Calculated properties

At the RPBE ΔSCF on r²SCAN+rVV10 geometries level, a surface Co atom (bonded to 9 Co, and to Ti of the adsorbate; level with the adsorbate-free surface's top heavy atom; one of 2 alike) beside the adsorbed product of the step Ti(NMe2)4 → Ti(NMe2)3* + NMe2* on bare Co(0001) (coverage 1.19 per nm²) (remark: its lab check passed, but had no case like this; its calibration, in a metal, may not carry over; the product may have lower forms; about the mean of a spin-split line) shows a core-level Co 2p3/2 binding energy (from the Fermi level, calibrated to one measured line) of 778.23 eV.